{"formula": "O vacancy in TiN(001)/a-Al2O3/TiN(001)", "case": "in the a-Al2O3 dielectric, 5.3 Å from the terminating plane of the electrode at interface 2, first shell of 3 Al, density per area 8.6×10¹³ cm⁻²", "xc": "LAK", "remark": "one site in one model; not checked against measurements", "defect formation energy at the electrode Fermi level, referenced to O2 molecules [eV]": 5.99, "ΔE_scav for this O taking an inner N site of the electrode, with the N displaced towards or into the interface, negative if favorable [eV]": 6.56, "energy cost of moving oxygen from this site into an existing nitrogen vacancy in the electrode (negative when favourable) [eV]": 1.49, "energy to move O from this site to the nearer interface (negative if favorable) [eV]": 1.31}
{"formula": "Cl on O's site in a stack of amorphous HfO2 between Pt(111) electrodes", "case": "2.1 Å from the electrode's outer plane at interface 1, at a site bonded to 2 Hf + 1 Pt, 9.9×10¹³ per cm²", "xc": "DFT (PBEsol)", "remark": "one site in one model; includes another atom's leaving its site; includes a wider rearrangement of the stack; not checked against measurements", "defect formation energy at the electrode Fermi level, referenced to Cl2 and O2 molecules [eV]": 1.99}
{"formula": "W on Zr's site in a stack of orthorhombic Hf0.5Zr0.5O2 between W(001) electrodes with 6.0 more O per nm²", "case": "interface 1, 2.6 Å from the electrode's outermost plane, site with 7 O neighbours, 7.5×10¹³ per cm²", "xc": "HSE06 hybrid DFT", "remark": "one site in one model; a hybrid's energy for a metal is a doubtful reference; not checked against measurements", "formation energy at the electrode's Fermi level (against bcc W and hcp Zr) [eV]": 5.66}
{"formula": "F on O's site in a stack of amorphous SiO2 between Mo(110) electrodes with 1.8 more O per nm²", "case": "3.2 Å from the electrode's outer plane at interface 1, in the amorphous SiO2, at a site bonded to 2 Mo + 1 Si, 8.9×10¹³ per cm²", "xc": "DFT (PBEsol)", "remark": "one site in one model; the defect moves or rebonds away from this site; includes another atom's leaving its site; includes a wider rearrangement of the stack; not checked against measurements", "defect formation energy at the electrode Fermi level, referenced to F2 and O2 molecules [eV]": -0.06}
{"formula": "N_O in the Ru(0001)/a-SiO2/Ru(0001) stack with 1.1 excess O per nm²", "case": "in the a-SiO2 dielectric, 6.9 Å from the terminating plane of the electrode at interface 1, first shell of 2 Si, density per area 10.5×10¹³ cm⁻²", "xc": "r2SCAN meta-GGA", "remark": "one site in one model; not checked against measurements", "defect formation energy at the electrode Fermi level, referenced to N2 and O2 molecules [eV]": 4.98}
{"formula": "N substituting for O in an orthorhombic Hf0.5Zr0.5O2 stack between TiN(111) electrodes with 5.6 nm⁻² excess O", "case": "distance to the outermost electrode plane 1.3 Å, interface 2, neighbours: 3 Ti, 1 Zr, sheet density 6.3×10¹³ cm⁻²", "xc": "HSE06 hybrid DFT", "remark": "one site in one model; run without spin; not checked against measurements", "defect formation energy at the electrode Fermi level, referenced to N2 and O2 molecules [eV]": 2.17}
{"formula": "substitutional C on the O site in the TiN(001)/m-HfO2(010)/TiN(001) metal–insulator–metal stack", "case": "distance to the outermost electrode plane 2.2 Å, interface 1, neighbours: 3 Hf, 1 Ti, sheet density 9.4×10¹³ cm⁻²", "xc": "HSE06 hybrid DFT", "remark": "one site in one model; includes another atom's leaving its site; includes a wider rearrangement of the stack; not checked against measurements", "defect formation energy (DFE) at the electrode's EF, w.r.t. C(graphite) and molecular O2 [eV]": 4.58}
{"formula": "Al occupying one W lattice site in an a-HfO2 stack with W(110) top and bottom electrodes and excess O at an areal density of 6.2 nm⁻²", "case": "topmost electrode plane facing the oxide at interface 1, 2 O + 6 W ligands, Ns = 8.8×10¹³ cm⁻²", "xc": "DFT (PBEsol)", "remark": "one site in one model; includes a wider rearrangement of the stack; not checked against measurements", "formation energy at the electrode's Fermi level (against fcc Al and bcc W) [eV]": -0.98}